We ran PET-OMat-S (machine-learned potential) on lead incorporated on the platinum sublattice (Pb_Pt) in L12 Pt3Fe (space group Pm-3m) (1 in 24) (remark: not the ground state) and found that its energy of substitution is 1.22 eV.
We ran LDA on Sb substituting for Ge in TiGeO4 (space group P21212) (1 in 8) (remark: doubtful: it includes the strain energy of another functional's geometry) and found that its energy of substitution is 1.48 eV.
When gallium incorporated on the silicon sublattice (Ga_Si) in monoclinic Cu2SiS3 (1 in 6) is calculated with HSE06, the energy of substitution is 0.37 eV.
When Pb substituting for Ni in ilmenite NiTiO3 (space group R-3) (1 in 8) is calculated with r2SCAN (remark: not the ground state), the energy of substitution is 1.69 eV.
When selenium incorporated on the tellurium sublattice (Se_Te) in BiYLaTe (space group R3m) (1 in 7) is calculated with PET-MAD-S 1.6 (machine-learned potential), the energy of substitution is -0.65 eV.
We ran r2SCAN+rVV10 on platinum incorporated on the gold sublattice (Pt_Au) in CuAu3 (space group Pm-3m) (1 in 24) and found that its energy of substitution is -0.25 eV.
When tellurium incorporated on the iodine sublattice (Te_I) in LaFBrI (space group R3m) (1 in 7) is calculated with LDA (remark: doubtful: it includes the strain energy of another functional's geometry), the energy of substitution is 2.74 eV.
When F substituting for O (3-fold site) in CaH2PbO2Br2 (space group Cm) (1 in 8) is calculated with SevenNet-l3i5 (machine-learned potential), the energy of substitution is 0.33 eV.
We ran r2SCAN on tellurium incorporated on the arsenic sublattice (Te_As) (site 3 of 4) in GaIn6As7 (space group P1) (1 in 14) (remark: doubtful) and found that its energy of substitution is 0.57 eV.
When zinc incorporated on the cadmium sublattice (Zn_Cd) in CdMgSi2P4 (space group I-4) (1 in 4) is calculated with PET-OMat-S (machine-learned potential), the energy of substitution is -0.23 eV.
We ran MACE-MPA-0 (machine-learned potential) on sulfur incorporated on the tellurium sublattice (S_Te) in hexagonal gallium(II) telluride (1 in 16) (remark: doubtful: it includes the strain energy of another functional's geometry) and found that its energy of substitution is -0.35 eV.
We ran PBEsol on tin incorporated on the indium sublattice (Sn_In) in In3Au3Sb (space group R-3) (1 in 12) and found that its energy of substitution is 0.07 eV.